{"formula": "C₃S₈", "sg": "P1̄", "xc": "r2SCAN+D3(BJ)", "theoretical E_gap [eV]": 1.6}
{"formula": "PdPt3Si4", "sg": "P-1", "xc": "HISS+SOC", "theoretical E_gap [eV]": 0.0}
{"formula": "Ga₄AlInN₆", "sg": "Cmmm", "case": "+1.6% uniaxial strain along [001]", "xc": "rev-vdW-DF2", "theoretical E_gap [eV]": 0.0}
{"formula": "La₂Y₃ScS₉", "sg": "P3m1", "xc": "M06-HF", "theoretical E_gap [eV]": 6.8}
{"formula": "Ag₂CuAsSe₄", "sg": "Ama2", "xc": "PBEsol", "theoretical E_gap [eV]": 0.0}
{"formula": "NaAgZnSnS₄", "sg": "I4̄", "case": "+1% biaxial strain in the (100) plane", "xc": "PBEsol+U", "theoretical E_gap [eV]": 0.9}
{"formula": "MoNi₅Al₄", "sg": "P4/mmm", "case": "+1% biaxial strain in the (001) plane", "xc": "r²SCAN", "theoretical E_gap [eV]": 0.0}
{"formula": "Pt₅Ni", "sg": "P4/mmm", "case": "no spin", "xc": "HSE06", "theoretical E_gap [eV]": 0.0}
{"formula": "BaLa₂Co", "sg": "R3̄m", "xc": "HSE06", "theoretical E_gap [eV]": 0.0}
{"formula": "MgCd₂ZnTe₄", "sg": "P3m1", "xc": "TPSS", "theoretical E_gap [eV]": 1.2}
{"formula": "C₇H₆As₂", "sg": "P2₁", "case": "on the lattice of C7H6P2", "xc": "HSE06+D3", "theoretical E_gap [eV]": 2.5}
{"formula": "Ba₃MnSb₂O₆", "sg": "P3̄m1", "case": "at 3 GPa", "xc": "r2SCAN+rVV10", "theoretical E_gap [eV]": 0.0}
{"formula": "NaTaF₆", "sg": "P4₂/mcm", "xc": "HSE06", "theoretical E_gap [eV]": 8.5}
{"formula": "Y4Bi2Se9", "sg": "P-1", "case": "on the lattice of Bi2Sb4Se9", "xc": "evGW0@PBEsol", "theoretical E_gap [eV]": 2.4}
{"formula": "Ti3VS3Se5", "sg": "P3m1", "xc": "BEEF-vdW", "theoretical E_gap [eV]": 0.0}
{"formula": "Cd₅OSe₄", "sg": "I4̄m2", "case": "on the lattice of Cd5OS4", "xc": "HSE06", "theoretical E_gap [eV]": 1.4}